Simulation summary

1. Sn3W2O9 in P21/c: r2SCAN meta-GGA magnetization M 0.00 Bohr magnetons per atom
2. Cd3In in Cmcm: r2SCAN+rVV10 volumetric mass density 8.23 g/cm3, formation energy ΔE_cp relative to the most competing phases 27 meV atom⁻¹, cohesive energy 1.63 eV/atom, density of states at the Fermi energy 0.27 per eV per atom
3. (112)-oriented MgCu2Si2 surface in I4/mmm: DFT (PBEsol) electron work function 4.65 eV
4. GaVO4 in Cmcm: HSE06 hybrid DFT theoretical E_g 4.75 eV
5. Ni5O8 in Imm2: Boltzmann equation in r2SCAN+U (remark: without scattering by spins) r2SCAN+U anisotropy ratio (max/min) of the lattice thermal conductivity at 300 K 1.7, r2SCAN+U phonon thermal conductivity at 300 K in the direction of poorest heat conduction 8.57 W/mK, κ_l,avg (300 K, phonon BTE, r2SCAN+U) 10.69 W/mK
6. MgSb2Se2S2 in P63mc: HSE06 hybrid DFT theoretical direct band gap 0.89 eV, theoretical E_g^SOC 0.78 eV
7. ordered InSe0.5S0.5 in R3m: HSE06 hybrid DFT theoretical direct band gap 1.48 eV
8. NdCuSb2 in P4/nmm: r2SCAN meta-GGA root-mean-square Fermi speed ⟨v_F²⟩^(1/2) 8.41 10⁵ m/s, largest plasma frequency divided by the smallest 3.18